TaAuGa2 [P4/mmm, #123] by DFT-PBEsol -> bulk elastic modulus 164 GPa